First-principles data

| Compound | Space group | Case | Functional | Remark | Result |
|---|---|---|---|---|---|
| YCu<sub>5</sub>O<sub>4</sub> | C2/c, monoclinic | - | r2SCAN | - | heat of formation -1.3 eV per atom |
| C<sub>5</sub>N<sub>4</sub> | R3c, rhombohedral | - | diffusion Monte Carlo on cohesion (with LDA's fixed nodes) | - | cohesive energy E<sub>coh</sub> from diffusion quantum Monte Carlo 5.67 eV per atom |
| V3Te | Pm-3n | - | r2SCAN | - | calculated density 8.00 g cm⁻³; energy relative to competing phases 130 meV atom⁻¹; cohesive energy (E<sub>coh</sub>) 4.26 eV per atom; DOS at the Fermi level 0.61 per eV per atom |
| Ti<sub>4</sub>Mo<sub>2</sub>Mn<sub>7</sub> | R-3m, rhombohedral | - | r2SCAN | - | heat of formation -0.1 eV per atom |
| BiRuO<sub>4</sub> | C2/c, monoclinic | - | r2SCAN+rVV10 | - | net magnetic moment μ 0.0 μB per atom |
| Ti<sub>2</sub>Co<sub>3</sub>CuGa<sub>2</sub> | P4<sub>2</sub>/mcm, tetragonal | double counting: fixed, bands: pbesol, kelvin: 600 | PBEsol+DMFT at 600 K with a fixed double counting, paramagnetic | - | DMFT-calculated electronic gap of the paramagnet 0.0 eV; mass enhancement m*/m from DFT+DMFT 1.82; DMFT electronic specific heat coefficient per formula unit 41.0 mJ/(mol K²); maximum single-axis long-lived local moment of the paramagnetic phase from DMFT 0.54 Bohr magnetons; largest instantaneous local magnetic moment along one axis from DMFT 1.60 Bohr magnetons |
| ordered Mg<sub>0.75</sub>Zn<sub>0.25</sub>O | Cm, monoclinic | - | HSE06 | - | theoretical E<sub>g</sub> 4.3 eV |
| NiZn<sub>2</sub>Al | Pm, monoclinic | - | r2SCAN | - | heat of formation -0.3 eV per atom |
| Ti<sub>6</sub>Sn<sub>2</sub>O | I4/mmm, tetragonal | - | r2SCAN+DMFT at 600 K with a fixed double counting | - | minimum of the magnetic-ion character at the VBM and at the CBM (DMFT, 0 if gapless or if the gap is set by a wide band) 0.00 % |
| Sc<sub>2</sub>ZrSiP<sub>2</sub>S<sub>12</sub> | P-1, triclinic | - | r2SCAN+rVV10 | - | K<sub>0</sub> 24 GPa |
| AgNbO<sub>4</sub> | P-1, triclinic | - | r2SCAN | - | V/N 15 Å^3/atom |
| Zn<sub>3</sub>O<sub>2</sub>Se | P1, triclinic | - | r2SCAN+rVV10 | - | calculated density 5.57 g cm⁻³; energy relative to competing phases 56 meV atom⁻¹; cohesive energy (E<sub>coh</sub>) 3.57 eV per atom |
| SmMnGaAlGe | P4/nmm, tetragonal | - | r2SCAN | - | calculated density 6.58 g cm⁻³; energy relative to competing phases 50 meV atom⁻¹; DOS at the Fermi level 0.28 per eV per atom |
| YbPaO<sub>3</sub> | Pnma, orthorhombic | - | r2SCAN | not an altermagnet, but too close in energy to one to be ranked | current spin polarization along the optimal direction 0.00 %; largest altermagnetic band splitting 0.00 eV; average altermagnetic spin splitting 0.000 eV |
| Cu5SeS4 | C2/m | - | r2SCAN+rVV10 | - | V/N 17 Å^3/atom |
| Cs<sub>5</sub>AgS<sub>2</sub> | P2<sub>1</sub>/c, monoclinic | - | r2SCAN | - | calculated density 3.86 g cm⁻³; energy relative to competing phases 39 meV atom⁻¹; cohesive energy (E<sub>coh</sub>) 2.41 eV per atom |
| GeRu<sub>2</sub>O<sub>6</sub> | Cmmm, orthorhombic | - | r2SCAN | - | net magnetic moment μ 0.0 μB per atom |
| Nb3Mo2C | P4/nmm | no spin | r2SCAN | - | heat of formation -0.3 eV per atom |
| FeP<sub>3</sub>N<sub>6</sub> | P4<sub>2</sub>/nmc, tetragonal | - | r2SCAN+rVV10 | - | heat of formation -0.4 eV per atom |
| FeRu<sub>6</sub>Sn<sub>14</sub> | Im-3m, cubic | - | r2SCAN | - | heat of formation -0.1 eV per atom |
| CoNi<sub>2</sub>P | P6<sub>3</sub>cm, hexagonal | - | r2SCAN+rVV10 | - | heat of formation -0.3 eV per atom |
| Fe9Ni2Ir5 | P4/mmm | (100) surface | r2SCAN | - | surface formation energy 2.1 J/m^2 |
| CoNiSn | P6<sub>3</sub>/mmc, hexagonal | - | r2SCAN | - | net magnetic moment μ 0.0 μB per atom |
| ordered Sn<sub>0.75</sub>Ge<sub>0.25</sub> | P-4m2, tetragonal | - | r2SCAN | - | calculated density 5.55 g cm⁻³; energy relative to competing phases 40 meV atom⁻¹; cohesive energy (E<sub>coh</sub>) 3.38 eV per atom; DOS at the Fermi level 0.04 per eV per atom |